DFT results

| crystal | case | functional | result |
|---|---|---|---|
| gas-phase oxidative addition of CH3OH to Ru(CH2CHCH2)2 to form RuH(CH2CHCH2)2(CH3O) | - | ωB97X-D3(BJ) | product O-H distance for the bond that was broken 2.64 angstrom; product Mayer bond order for the broken oxygen–hydrogen bond 0.04; distance between the newly bonded Ru and O atoms in the product 1.95 angstrom; Mayer bond index for the Ru-O bond formed in the product 0.73; distance between the newly bonded Ru and H atoms in the product 1.53 angstrom; Mayer bond index for the Ru-H bond formed in the product 0.93 |
| gas-phase oxidative addition Ir(hfac)(CO) + CH3OH → IrH(CH3O)(hfac)(CO) | hfac: hexafluoroacetylacetonate | ωB97X-D3(BJ) | product O-H distance for the bond that was broken 2.84 angstrom; product Mayer bond order for the broken oxygen–hydrogen bond 0.04; distance between the newly bonded Ir and O atoms in the product 1.92 angstrom; Mayer bond index for the Ir-O bond formed in the product 0.89; distance between the newly bonded Ir and H atoms in the product 1.53 angstrom; Mayer bond index for the Ir-H bond formed in the product 0.95 |